Computed values

Compound	Space group	Case	Theory	Remark	Result
elementary step SiCl<sub>4</sub>* → SiCl<sub>3</sub>* + Cl* over the silicon-terminated (021) facet of C49-phase TiSi<sub>2</sub> (axis convention a < c < b)	-	-	harmonic transition-state theory on RPBE//rev-vdW-DF2	DFT didn't follow the whole path	log10 of the backward rate constant in s⁻¹ (300 °C, per site at unit coverages) -1.5; log10 of the reaction probability per collision from the gas (300 °C) -14.1
low-density a-InGaZnO<sub>4</sub> (ρ = 5.53 g/cm³)	-	O atom (neighbours Ga at 1.86 Å (which has 4 O), Zn at 1.96 Å (4 O), Zn at 2.00 Å (4 O), Zn at 2.24 Å (4 O); 2.81 Å from the defect) at interstitial H (charge -1; as H on metal; nearest metals Zn at 1.6 Å, Ga at 2.0 Å, Zn at 3.0 Å, Zn at 3.1 Å and In at 3.2 Å)	r²SCAN	such values missed their lab check; a learned potential made the glass; usually not the lowest form at this charge	quadrupole coupling C_Q of ¹⁷O -2.47 MHz; field-gradient asymmetry η 0.61
Mg-Si co-doped wurtzite AlN with 8.33% Mg and 8.33% Si on the cation sites	-	(0001)-oriented film at -1% biaxial strain, single Al<sub>40</sub>Mg<sub>4</sub>Si<sub>4</sub>N<sub>48</sub> special quasirandom structure, monodomain	LDA	not checked against measurements	piezoelectric constant e33 1.44 C/m²; piezoelectric constant e31 -0.71 C/m²; piezoelectric constant e15 -0.44 C/m²; piezoelectric constant e31,f of a clamped film -1.14 C/m²
hydrolysis of the Si–O bond of Si(CH<sub>3</sub>)<sub>3</sub>-OSiH<sub>3</sub> (a low-k organosilicate cluster model) in aqueous solution	-	model with 3 extra explicit waters, reacting directly in pure water without forming an adduct	PBE0-D3(BJ)/SMD//B3LYP-D4	this method missed its lab check	Gibbs energy barrier at 25 °C (largest rise from the reactants or any minimum reached first) 147.3 kJ/mol; log10 of the Eyring rate per bond in s⁻¹ (25 °C, in pure water) -13.0
In-doped wurtzite GaN with In on 4.17% of cation sites	-	0 GPa, Ga<sub>46</sub>In<sub>2</sub>N<sub>48</sub> quasirandom supercell, single configuration, one polar domain	GGA-PBEsol	not checked against measurements	piezoelectric constant e33 0.77 C/m²; piezoelectric constant e31 -0.44 C/m²; piezoelectric constant e15 -0.30 C/m²; piezoelectric constant e31,f of a clamped film -0.63 C/m²
fcc iridium	-	vacancy adjacent to a substitutional Si impurity, most stable configuration on the diffusion path	r²SCAN	the same calculation in PBEsol missed its lab check	relaxation volume -6.8 Å³
amorphous SiO2 with 4.1 OH per nm²	-	F atom (in a molecule with no bond to the surface; bonded to C; F-C 1.31 Å; one of 4 alike) of intact adsorbed hexafluorobutadiene, coverage 0.69 per nm²	HSE06 ΔSCF on r2SCAN+rVV10 geometries	its lab check passed, but had no case like this; one small patch, and a learned potential made the glass; the surface is metastable, as it has a lower form	core-level F 1s binding energy (from the vacuum level of the adsorbate-free surface, calibrated to one measured line) 694.02 eV
bulk GaF<sub>3</sub> crystal	R-3c	etch reaction GaF3(s) + 2 Hhfac(g) → GaF(hfac)2(g) + 2 HF(g)	r2SCAN+rVV10	-	overall reaction energy per atom removed 1.85 eV
freestanding polar orthorhombic (Pmn2_1) HfO<sub>2</sub> (110) slab with 5 cation layers	-	Miller indices referred to a 3.4 × 5.1 × 3.8 Å cell, under +1.5% biaxial strain, clean surfaces	PBEsol on r2SCAN+rVV10 geometries	not checked against measurements	surface energy (mean of both faces, relative to the equally strained crystal) 1.41 J/m2; energy relative to the bulk monoclinic (P21/c) phase without strain 552.3 meV per cation; energy of the equally strained crystal that it was cut from relative to the bulk monoclinic (P21/c) phase without strain 130.8 meV per cation; magnitude of the difference between its faces' vacuum levels 0.01 eV
a-In–Ga–Zn–O with cation ratio In:Ga:Zn = 1:1:2	-	Zn atom (bonded to 4 O; 3.19 Å from the defect) at an O vacancy holding two H (charge +2; as one H on metal and a hydroxyl; the missing O was bonded to 1 In, 1 Ga and 2 Zn; nearest metals In at 2.0 Å, Zn at 2.2 Å, Zn at 2.4 Å, Ga at 2.6 Å and Zn at 3.5 Å)	HSE06 on r2SCAN geometries	such values missed their lab check; a learned potential made the glass; includes a lasting rearrangement of the glass	quadrupole coupling C_Q of ⁶⁷Zn -15.5 MHz
breaking of the silicon–oxygen bond of SiF<sub>3</sub>-OSi(OH)<sub>3</sub>, a cluster mimicking SiO<sub>2</sub>, by the F⁻ anion with the NH<sub>4</sub>⁺ cation in water	-	associative reaction path, 1 M etchant as a preformed complex, 3 added explicit waters	r2SCAN-D4/SMD//B3LYP-D4	this method missed its lab check; in ωB97M-V/SMD it lies below a neighboring minimum, so is no barrier from that side	Gibbs energy of the third transition state relative to the separated reactants (2 H transfers, 25 °C) -14.3 kJ/mol; Gibbs energy of the fourth transition state relative to the separated reactants (H transfer, 25 °C) -12.3 kJ/mol
gas-phase reaction SnCl3(hmds) → SnCl3 + hmds	-	hmds: bis(trimethylsilyl)amido	a collision-limit estimate on ωB97M-V//PBE0-D3(BJ)	not checked against measurements	log10 of an upper bound on the high-pressure rate constant in s⁻¹ (200 °C) -15.3; log10 of an upper bound on the high-pressure rate constant in s⁻¹ (300 °C) -9.0; log10 of an upper bound on the high-pressure rate constant in s⁻¹ (400 °C) -4.5